Computed values

ωB97M-V//r2SCAN+rVV10 predicts that bis(tert-butylimido)bis(dimethylamido)molybdenum adsorbed on a full inhibitor layer of (dimethylamino)trimethylsilane (bound by SiMe3(NMe2) + H* → SiC3H9* + C2H7N; 2.8 per nm²), less one molecule per cell, on amorphous SiO₂ film surface with an areal OH density of 4.1/nm² (simulation cell cross-section 1.45 nm²) (remark: not checked against measurements; one patch of a glass that a learned potential made; the slab has a lower form) has a molecular adsorption energy (negative if bound) of -0.86 eV.